crystal & space group & system & method & remark & surface energy per unit area [J m⁻²] \\
\hline
CsReO$_4$ (cesium perrhenate) & Pbcn & (010) face & r²SCAN+rVV10 & - & 0.17 \\
Sc2Mg3Si3 & P63/mcm & (11-22) surface & r2SCAN meta-GGA & perhaps lowered by a distortion & 1.03 \\
Cu$_3$AgBa$_4$S$_4$F$_4$ (112) & P$\bar{4}$2m & - & r2SCAN meta-GGA & - & 0.45 \\
CdCuRhMgSb$_2$ (111) & Cc & - & r²SCAN+rVV10 & - & 1.06 \\
Ga$_3$BO$_6$ (011) & Pnma & - & r²SCAN+rVV10 & - & 1.69 \\
thorium zirconium nitride (ThZr$_2$N$_4$) & Cmcm & (130) face & r2SCAN meta-GGA & - & 1.28 \\
CuI (copper(I) iodide) & Cmcm & (010) face & r²SCAN+rVV10 & - & 0.10 \\
TaTi$_2$O$_2$N (20$\bar{2}$3) & P3$_1$21 & - & r2SCAN meta-GGA & - & 2.18 \\